{"compound": "Co5Ti3", "space_group": "Cmmm", "method": "r²SCAN", "elastic shear modulus [GPa]": 81, "E-modulus [GPa]": 210}
{"compound": "Cu3LaSi2", "space_group": "C2/m", "method": "r²SCAN", "elastic shear modulus [GPa]": 55, "E-modulus [GPa]": 142}
{"compound": "Ta2CoO6", "space_group": "P42/mnm", "method": "r2SCAN+U", "elastic shear modulus [GPa]": 91, "E-modulus [GPa]": 238}
{"compound": "LaRh3P", "space_group": "I4mm", "method": "r²SCAN", "elastic shear modulus [GPa]": 48, "E-modulus [GPa]": 132}
{"compound": "SrGeTeO6", "space_group": "P312", "method": "r²SCAN", "elastic shear modulus [GPa]": 56, "E-modulus [GPa]": 144}
{"compound": "Ba2LaAg5Se6", "space_group": "C2/m", "method": "r²SCAN", "elastic shear modulus [GPa]": 20, "E-modulus [GPa]": 52}
{"compound": "CrScCl6", "space_group": "P-31c", "method": "r2SCAN+U+rVV10", "elastic shear modulus [GPa]": 11, "E-modulus [GPa]": 27}
{"compound": "AlGaO3", "space_group": "R-3", "method": "r²SCAN", "elastic shear modulus [GPa]": 127, "E-modulus [GPa]": 325}
{"compound": "CuYTe2", "space_group": "P2/m", "method": "r²SCAN", "elastic shear modulus [GPa]": 22, "E-modulus [GPa]": 57}
{"compound": "AlZr3", "space_group": "I4/mmm", "method": "r²SCAN", "elastic shear modulus [GPa]": 50, "E-modulus [GPa]": 129, "lab value": "AlZr3 (L1_2, Pm-3m): Young's modulus 135 GPa"}
{"compound": "GaZnBa3", "space_group": "Cmcm", "method": "r2SCAN+rVV10", "elastic shear modulus [GPa]": 11, "E-modulus [GPa]": 28}
{"compound": "YAB (YAl3B4O12)", "space_group": "R32", "method": "r2SCAN+rVV10", "elastic shear modulus [GPa]": 92, "E-modulus [GPa]": 240}
{"compound": "YRuCu", "space_group": "Imma", "method": "r²SCAN", "elastic shear modulus [GPa]": 47, "E-modulus [GPa]": 128}
{"compound": "AlYSe3", "space_group": "Pnma", "method": "r²SCAN", "elastic shear modulus [GPa]": 31, "E-modulus [GPa]": 82}
{"compound": "GaCdSbTe", "space_group": "Pmn21", "method": "r2SCAN+rVV10", "elastic shear modulus [GPa]": 22, "E-modulus [GPa]": 57}
{"compound": "Ga2Cu2TeSe3", "space_group": "C2", "method": "r²SCAN", "elastic shear modulus [GPa]": 31, "E-modulus [GPa]": 80}
{"compound": "RaNiS2", "space_group": "Cmcm", "method": "r2SCAN+U", "elastic shear modulus [GPa]": 24, "E-modulus [GPa]": 61}
{"compound": "In7Pt4La3", "space_group": "C2/m", "method": "r²SCAN", "elastic shear modulus [GPa]": 28, "E-modulus [GPa]": 76}
{"compound": "Mg12Y", "space_group": "I4/mmm", "method": "r²SCAN", "elastic shear modulus [GPa]": 32, "E-modulus [GPa]": 75}
{"compound": "half-Heusler PdMgSb", "method": "r²SCAN", "elastic shear modulus [GPa]": 34, "E-modulus [GPa]": 90}
{"compound": "InSb3Te6", "space_group": "P21/m", "method": "r2SCAN+rVV10", "elastic shear modulus [GPa]": 8, "E-modulus [GPa]": 21}
{"compound": "GeV4Se8", "space_group": "I-4m2", "method": "r²SCAN", "elastic shear modulus [GPa]": 29, "E-modulus [GPa]": 73}
{"compound": "Zn5MnZr6", "space_group": "Immm", "method": "r²SCAN", "elastic shear modulus [GPa]": 49, "E-modulus [GPa]": 129}
{"compound": "MnPtAl", "space_group": "P63/mmc", "method": "r²SCAN", "elastic shear modulus [GPa]": 56, "E-modulus [GPa]": 150}